Computed values

Within r2SCAN+rVV10, a C atom (bonded to N and 3 C; one of 2 alike) of intact adsorbed SiH2(NHtBu)2 on bare C54-TiSi2(001) (coverage 0.64 per nm²) (remark: the thin slab distorts; the surface is metastable, as it has a lower form; at best metastable, as a reacted form is lower) is found to have a bond length C-N of 1.47 Å, a shortest bond length C-C of 1.53 Å, a longest bond length C-C of 1.54 Å and a height above the adsorbate-free surface's top heavy atom of 3.8 Å.

A C_B-N_B pair in hexagonal boron nitride (C1-symmetric configuration, charge -1, at the experimental lattice) was studied in RPBE (remark: the structure may be metastable in r2SCAN), where its bond length C-N (the shortest at the defect) equals 1.296 Å and its mean distance from N to 2 N neighbours (for the defect's N) equals 1.450 Å.